* B₂NP (space group P4̄m2): DFT-LDA me* 0.33 m_e
* Li₂CdSiSe₄ (space group I4̄): r2SCAN meta-GGA me* 0.29 m_e